First-principles data

| Compound | Symmetry | Case | Method | Remark | Result | experiment |
|---|---|---|---|---|---|---|
| SnGe7C4 | Cm | Ga substituting for C (site 2 of 4), 25% Ga | DFT (r2SCAN) | - | DOS within ~0.4 eV of EF 0.136 states/eV per atom | - |
| GeSi3C3Sn | P3m1 | - | PET-OMAD-S (machine-learned potential) | - | lowest Γ-point phonon frequency excluding acoustic modes (imaginary reported as negative) 68.68 1/cm | - |
| wurtzite GaAs | P6_3mc, no. 186 | (10-10) surface plane, 10.4 Å slab | DFT (LDA) | - | ionization potential (IP) 5.0 eV | GaAs (F-43m): ionisation energy = 5.5 eV (photoemission threshold) |
| rock-salt TiN | - | (001) surface plane, 12.6 Å slab | DFT-PBEsol | - | average nearest-neighbor distance 2.056 angstrom; distance between the top and bottom atomic planes of the slab 10.63 angstrom; closest atom–atom distance 1.968 angstrom | - |
| Zn4SeS3 | P-43m, no. 215 | - | hybrid DFT (HSE06) | doubtful: it includes the strain energy of another functional's geometry | ΔH_mix relative to ZnSe (F-43m) and ZnS (F-43m) 7.178 meV per atom | - |
| RuIr | C2/m, no. 12 | (100) surface plane, 8.8 Å slab | DFT (r2SCAN) | - | DOS within ~0.2 eV of EF 1.146 states/eV per atom | - |
| Ga5Sb2P2As | P1 | - | DFT-PBE | - | calculated electronic band gap 0.4 eV | - |
| In2ScAlO6 | R3, no. 146 | - | SCAN | doubtful: it includes the strain energy of another functional's geometry | formation energy per atom -2.7 eV atom⁻¹ | - |
| SiC3 | P-4m2, no. 115 | - | DFT-PBE | doubtful: the cell and its end members may not have kept one structure | enthalpy of mixing ΔH_mix with respect to pure Fd-3m carbon and Fd-3m silicon 422.7 meV per atom | - |
| fcc Ni | - | (111) surface plane, 8.1 Å slab | LDA (VWN) | doubtful: it includes the strain energy of another functional's geometry | surface energy per unit area 2.5 J m⁻² | Ni (Fm-3m): mean surface energy = 1.86 J/m² |
| Sc2GaN3 | I4/mmm, no. 139 | - | DFT-PBEsol | - | calculated electronic band gap 0.3 eV | - |
| Sc3Al2N5 | I4/mmm, no. 139 | oxygen-for-nitrogen substitution (next to 4 Al and 2 Sc), with 20% oxygen | DFT (r2SCAN) | - | calculated widest gap in the density of states around EF 1.187 eV; calculated E_gap (HOMO-LUMO) 0.000 eV | - |
| SnGeN2 | Ima2, no. 46 | (010) surface plane, 7.7 Å slab | DFT (r2SCAN) | - | surface energy per unit area 1.2 J m⁻² | - |
| WReSe4 | Cm, no. 8 | two-dimensional crystal, layer count 2 | PBE+rVV10L | - | work function φ 4.2 eV | - |
| TaMoN2 | P6_3/mmc, no. 194 | - | PET-OMAD-S (machine-learned potential) | - | G_VRH 218.9 GPa; Young's modulus (Voigt–Reuss–Hill average) 539.0 GPa; elastic tensor component C11 565.9 GPa; elastic tensor component C12 210.6 GPa; elastic tensor component C13 174.2 GPa; elastic tensor component C33 773.3 GPa | - |
| AgIn | P-6m2 | (11-20) surface, 9.7 Å film | DFT-PBE | - | work function φ 3.9 eV | - |
| Ca3Au | Pnma, no. 62 | - | DFT (LDA) | - | DOS within ~0.4 eV of EF 0.859 states/eV per atom | - |
| In3GaAsN3 | Pm | - | DFT-PBEsol | - | calculated electronic band gap 0.0 eV | - |
| Ba2N | R-3m, no. 166 | (10-11) surface plane, 6.7 Å slab | AM05 | - | surface energy per unit area 0.4 J m⁻² | - |
| CdZn5 | P-6m2 | - | DFT-PBE | - | DOS within ~0.4 eV of EF 0.293 states/eV per atom | - |
| rock-salt YN | - | zirconium-for-yttrium substitution, with 25% zirconium | hybrid DFT (HSE06) | - | calculated E_gap (HOMO-LUMO) 0.000 eV | - |
| GeSe2 | P-3m1 | sheet, 1 layer | RPBE+SOC | - | work function φ 5.4 eV | - |
| Sn4HfGe3N8 | Pm, no. 6 | - | PET-OMat-S (machine-learned potential) | - | formation energy per atom -0.2 eV atom⁻¹ | - |
| WMo7N8 | Pmm2, no. 25 | neutral molybdenum vacancy defect (site 5 of 5), 32 atoms per supercell | DFT-PBEsol | - | DOS within ~0.4 eV of EF 0.385 states/eV per atom | - |
| Ca3NAs | Pnma, no. 62 | - | PET-MAD-S 1.6 (machine-learned potential) | - | formation energy per atom -1.3 eV atom⁻¹ | - |
| Ga5P4As | Imm2, no. 44 | - | DFT-PBE | - | formation energy per atom -0.4 eV atom⁻¹ | - |
| Rh2O3 | R-3c, no. 167 | (0001) surface plane, 4.7 Å slab | DFT-PBE | - | average nearest-neighbor distance 1.955 angstrom; distance between the top and bottom atomic planes of the slab 2.484 angstrom; closest atom–atom distance 1.933 angstrom | - |
| HgZnS2 | P3m1, no. 156 | (11-20) surface plane, 3.9 Å slab | DFT-PBEsol | - | ionization potential (IP) 6.1 eV | - |
| Fe2O3 | R-3c, no. 167 | (10-11) surface plane, 5.8 Å slab | DFT-PBEsol | - | degree of spin polarisation around EF -47.05 %; largest atomic spin magnetic moment 2.090 μ_B | - |
| NiAgIn4 | I422 | - | DFT-PBEsol | - | DOS within ~0.2 eV of EF 0.458 states/eV per atom | - |
| Ga4AlP5 | I-4m2, no. 119 | - | DFT-PBEsol | - | lattice parameter a 3.850 angstrom; length of lattice vector c 27.20 angstrom; calculated density 3.795 g/cc; average nearest-neighbor distance 2.356 angstrom; closest atom–atom distance 2.355 angstrom | - |
| Si7Ge | R3, no. 146 | - | SevenNet-l3i5 (machine-learned potential) | - | volume 19 Å3/atom | - |